{"compound": "Si-Si bond breaking by aqueous HF in the presence of acetic acid for silicon modeled as a SiH(SiH3)2-SiH3 cluster", "system": "with 3 extra water molecules treated explicitly, 1 mol L⁻¹ preassembled etchant, via an associative pathway", "method": "ωB97M-V/SMD//B3LYP-D4", "remark": "this method missed its lab check", "effective activation Gibbs energy at 25 °C (maximum rise above the lowest preceding minimum, reactants included) [kJ/mol]": 124.5, "log10 of the pseudo-first-order Eyring rate constant per bond in s⁻¹ at 25 °C and 1 mol/L preassociated etchant": -9.0}
{"compound": "methylated a-SiO2 representing SiOCH, with surface densities of 2.8 nm⁻² for Si-CH3 and 1.4 nm⁻² for OH", "system": "reaction Ru(tmm)(CO)3 → Ru(tmm)(CO)2* + CO (Ru(tmm)(CO)3 = tricarbonyl(trimethylenemethane)ruthenium), 1.45 nm² surface unit cell, gas-phase pressure of 10 Pa", "method": "transition-state theory on HSE06-D3(BJ)//r²SCAN+rVV10", "remark": "r2SCAN+rVV10 missed its lab check on sticking probabilities; one patch of a glass that a learned potential made; the slab may have a lower form; with estimated vibrations", "lg(r_net / s⁻¹) per site, competing pathways excluded, T = 150 °C": -15.1, "lg(r_net / s⁻¹) per site, competing pathways excluded, T = 250 °C": -12.3, "lg(r_net / s⁻¹) per site, competing pathways excluded, T = 350 °C": -10.4, "lg(r_net / s⁻¹) per site, competing pathways excluded, T = 450 °C": -9.0}
{"compound": "amorphous Si3N4 with 4.3 NH2 and 4.3 NH per nm²", "system": "reaction [C11H19O2]* + MoCl5 → Cl* + [C11H19O2]MoCl4 at a full inhibitor layer of 2,2,6,6-tetramethyl-3,5-heptanedione (enol) (bound by Hthd + NH2* → C11H19O2* + NH3; 1.7 per nm²), less one molecule per cell,, 1.16 nm² cell", "method": "HSE06-D3(BJ)//r²SCAN+rVV10", "remark": "not checked against measurements; its edge-sharing tetrahedra may be unusually reactive; its electronic state is in doubt; one patch of a glass that a learned potential made; the reference layer relaxed to a lower form; the slab has a lower form", "ΔE_rxn (separated reactants → adsorbed products) [eV]": -0.24}
{"compound": "In-Ga-Zn oxide (amorphous, 2:1:2 metal atomic ratio)", "system": "O atom (neighbours Ga at 1.82 Å (which has 4 O), Zn at 1.99 Å (4 O), In at 2.06 Å (5 O)), defect-free, melt-quenched sample 1, broadened by 1 eV, energy scale aligned to the experimental peak of ZnO", "method": "LAK with a full core hole on r²SCAN geometries", "remark": "not checked against measurements; a learned potential made the glass", "O K-edge XAS peak cross-section (1st of 2 peaks) [Mb]": 1.07, "σ_abs at O K-edge peak 2 of 2 [Mb]": 0.94}
{"compound": "process ReBr(g) + e⁻ → Re(g) + Br⁺(g) + 2e⁻", "method": "ωB97M-V//ωB97X-D3(BJ)", "remark": "not checked against measurements; includes a large, rough spin-orbit shift; a ground state's spin is unsure", "thermodynamic threshold energy at 0 K [eV]": 14.03}
{"compound": "reaction Al(N(CH3)2)(EtCp)* → Al(N(CH3)2)* + (EtCp)* on Al/Ir-terminated IrAl(110)", "method": "RPBE//rev-vdW-DF2", "energy barrier for the surface reaction from the adsorbed initial state [eV]": 0.39}
{"compound": "low-density non-crystalline InGaZnO4 (mass density 5.53 g/cm³)", "system": "Zn atom (bonded to 4 O; 3.45 Å from the defect) at an O vacancy (charge 0; the missing O was bonded to 1 Ga and 3 Zn; nearest metals Zn at 1.7 Å, Ga at 1.8 Å, Zn at 2.2 Å, Zn at 3.3 Å and Zn at 3.5 Å)", "method": "r²SCAN", "remark": "not checked against measurements; a learned potential made the glass; with the core hole its sign may differ", "initial-state Zn 1s core-level shift (CLS) from the mean Zn binding energy in the defect-free film [eV]": -0.07, "initial-state contribution to the Zn 1s binding energy shift, referenced to the same atom with no defect present [eV]": -0.04}
{"compound": "isolated S⁰–Ca⁰ atom pair", "system": "lowest state found, referenced to the free atoms", "method": "scalar-relativistic MP2", "remark": "not checked against measurements", "interaction potential at an internuclear distance of 1.8 Å [eV]": 0.326, "interaction potential at an internuclear distance of 2 Å [eV]": -2.275}
{"compound": "dissociative (e,2e) ionization of gas-phase VO(OH) to OH⁺ and neutral VO", "method": "B2GP-PLYP-D3(BJ)//ωB97X-D3(BJ)", "remark": "not checked against measurements", "thermodynamic threshold energy at 0 K [eV]": 17.39}
{"compound": "(110) surface of tungsten, initially bare, with 10.6 chlorine atoms added per square nanometer", "system": "recoil ejection of Cl from the surface, 0.85 nm² slab at 0 K, outermost Cl with 1 bond to substrate W, launched at 3.765 eV along the outward normal, single run", "method": "r²SCAN molecular dynamics", "remark": "the fragment may still share charge with the slab where its flight was stopped", "vertical rise Δz of Cl at 13.37 fs [Å]": 0.58, "vertical rise Δz of Cl at 25.01 fs [Å]": 1.03, "vertical rise Δz of Cl at 41.28 fs [Å]": 1.56, "vertical rise Δz of Cl at 57.19 fs [Å]": 2.00, "vertical rise Δz of Cl at 79.39 fs [Å]": 2.53, "vertical rise Δz of Cl at 104.7 fs [Å]": 3.07}
{"compound": "a-SiOₓ with x = 1.5 and one extra Al atom", "system": "q = +3 e, Fermi level in mid-gap, arithmetic mean over the global-minimum sites of the cells", "method": "r²SCAN+rVV10 on r²SCAN geometries", "remark": "not checked against measurements; the glass is a bond-switching model", "formation energy with μ_Al = E(bulk Al) [eV]": 5.53, "solution energy with a gas-phase Al atom as reference [eV]": 1.79}
{"compound": "hydroxylated m-HfO2(-111) (2.3 terminal OH and 2.3 μ-OH per nm²)", "system": "band of the skeletal bend at Hf bonded to F and six O (mixed with the skeletal bend at W bonded to five F and two O; the 2nd highest in wavenumber of 4 such; one mode per cell) at the reacting site after the step O-H* + WF6 → O-WF5* + HF, simulation cell of 1.3 nm²", "method": "GGA-PBEsol", "remark": "such values missed their lab check in r2SCAN+rVV10; the product may have lower forms", "harmonic wavenumber [1/cm]": 554}
{"compound": "gas-phase ion-pair formation e⁻ + EtPO3H2 → CH2P(O)(OH)2⁻ + CH3⁺ + e⁻", "system": "parent molecule: ethylphosphonic acid", "method": "B2GP-PLYP-D3(BJ)//ωB97X-D3(BJ)", "remark": "not checked against measurements", "thermodynamic threshold energy at 0 K [eV]": 11.75}
{"compound": "4H-SiC", "space_group": "No. 186", "system": "B interstitial", "method": "DD-RSH-CAM", "remark": "a lower state may be missing; this method missed its lab check on levels", "zero-phonon line (ZPL) for electron capture at q = +2 [eV]": 1.77, "reorganisation energy λ for electron capture by a centre of charge +2 [eV]": 0.45, "average phonon energy ⟨ħω⟩ for electron trapping at a defect of charge +2 [meV]": 71, "lower limit of the Huang-Rhys parameter for electron capture at q = +2": 6.4, "configuration-coordinate crossing-point barrier for electron capture by the +2 charge state [eV]": 0.96, "vertical emission energy for radiative electron capture by the +2 state [eV]": 1.32}
{"compound": "tantalum adatom on molybdenum (110)", "method": "transition-state theory on RPBE with r²SCAN+rVV10's prefactor", "remark": "the same calculation in r2SCAN+rVV10 missed its lab check on barriers", "hop frequency per pathway in the easiest direction at 25 °C [s⁻¹]": 3000, "hop frequency per pathway in the easiest direction at 100 °C [s⁻¹]": 160000, "hop frequency per pathway in the easiest direction at 250 °C [s⁻¹]": 1.6e+07, "hop frequency per pathway in the easiest direction at 400 °C [s⁻¹]": 2e+08}
{"compound": "YAu", "space_group": "No. 63", "system": "relaxed using the r2SCAN functional, a the shortest axis and b the longest", "method": "r²SCAN + SOC + Boltzmann transport with a constant mean free path", "remark": "the same calculation in r2SCAN missed its lab check; the mean Hall coefficient's sign depends on the scattering that is assumed", "ordinary low-field Hall coefficient RH for B ∥ a at 295 K (negative for electrons) [×10⁻¹⁰ m³/C]": -2.00, "weak-field ordinary Hall coefficient at 295 K with the magnetic field along the b axis [×10⁻¹⁰ m³/C]": 1.62, "ordinary Hall coefficient R0 in the low-field limit (T = 295 K, H ∥ c, negative for electrons) [×10⁻¹⁰ m³/C]": 1.02, "direction-averaged initial slope dρ_H/dB of the ordinary Hall resistivity at 295 K (negative if electron-like) [×10⁻¹⁰ m³/C]": 0.211}